Calculations on AlBP2 [R3m] (-1.5% biaxial strain in the (11-20) plane) with PBEsol on HSE06 bands with spin–orbit coupling (remark: doubtful) yield a directionally averaged electron mobility in the plane of the applied strain at T = 300 K of 569.6 cm²/Vs, a Tr(μ_h)/3 at T = 300 K of 421.2 cm²/Vs and a μ_h (strain-plane average, 300 K) of 474.2 cm²/Vs.
Calculations on GaBP2 [P-4m2] (-1% biaxial strain in the (001) plane) with PBEsol on HSE06 bands with spin–orbit coupling (remark: doubtful) yield a directionally averaged electron mobility in the plane of the applied strain at T = 300 K of 920.2 cm²/Vs and an out-of-plane hole mobility at 300 K (normal to the strain plane) of 746.4 cm²/Vs.